First-principles data

HgCd₂MgTe₄ in P3m1
functional: r²SCAN
remark: without LO-TO splitting
highest zone-center phonon frequency: 256 cm⁻¹

Al₂InNP₂ in P3m1, at 4 gigapascals
functional: r²SCAN
remark: without LO-TO splitting
highest zone-center phonon frequency: 723 cm⁻¹

PtSnO₄ in I4₁md
functional: HSE
remark: without LO-TO splitting
highest zone-center phonon frequency: 804 cm⁻¹

Sn₂CdPbSe₄ in P2/m, +1.6% equibiaxial strain in (001)
functional: PET-OMAD-S (machine-learned potential)
remark: without LO-TO splitting
highest zone-center phonon frequency: 145 cm⁻¹